magnesium iridium zinc silicide (MgIrZnSi) [P$\bar{3}$m1] by DFT-r2SCAN => colour CIELAB (L*) 71, colour CIELAB (a*) 0.00, colour CIELAB (b*) 0.00, colour CIELAB (C*) 0.00
Ti-Mn-Al compound TiMn$_{5}$Al$_{4}$ [P4/mmm] by DFT-r2SCAN => colour CIELAB (L*) 76, colour CIELAB (a*) 1, colour CIELAB (b*) 4, colour CIELAB (C*) 5
La-Au-Ga compound La$_{2}$AuGa$_{7}$ [P$\bar{4}$m2] by DFT-r2SCAN => colour CIELAB (L*) 83, colour CIELAB (a*) 0.00, colour CIELAB (b*) 1, colour CIELAB (C*) 1
nickel rhodium boride (NiRh$_{3}$B$_{2}$) [C2/m] by DFT-r2SCAN => colour CIELAB (L*) 79, colour CIELAB (a*) 1, colour CIELAB (b*) 8, colour CIELAB (C*) 8
Ti-W-Au compound Ti$_{4}$WAu$_{3}$ [P4/mmm] by DFT-r2SCAN => colour CIELAB (L*) 79, colour CIELAB (a*) -1, colour CIELAB (b*) 7, colour CIELAB (C*) 7
Sc-Pt-Zn compound Sc$_{3}$Pt$_{2}$Zn [P$\bar{3}$m1] by DFT-r2SCAN => colour CIELAB (L*) 68, colour CIELAB (a*) 10, colour CIELAB (b*) 19, colour CIELAB (C*) 21
Ag5Au5Sn2 [C2/m] by DFT-r2SCAN => colour CIELAB (L*) 89, colour CIELAB (a*) 0.00, colour CIELAB (b*) 6, colour CIELAB (C*) 6
Sc-Ag-Zn-Ga compound Sc$_{4}$Ag$_{2}$ZnGa [R$\bar{3}$m] by DFT-r2SCAN => colour CIELAB (L*) 72, colour CIELAB (a*) 1, colour CIELAB (b*) 0.00, colour CIELAB (C*) 1
iron nickel arsenide (FeNiAs) [P4/nmm] by DFT-r2SCAN => colour CIELAB (L*) 78, colour CIELAB (a*) 2, colour CIELAB (b*) 2, colour CIELAB (C*) 2
yttrium scandium oxide (YSc$_{4}$O) [Cmcm] by DFT-r2SCAN => colour CIELAB (L*) 76, colour CIELAB (a*) 3, colour CIELAB (b*) 2, colour CIELAB (C*) 4
hafnium vanadium arsenide (Hf$_{6}$VAs$_{2}$) [P$\bar{6}$2m] by DFT-r2SCAN => colour CIELAB (L*) 78, colour CIELAB (a*) 0.00, colour CIELAB (b*) 2, colour CIELAB (C*) 2
Hf2MoAl [Fm-3m] by DFT-r2SCAN => colour CIELAB (L*) 74, colour CIELAB (a*) 5, colour CIELAB (b*) -4, colour CIELAB (C*) 6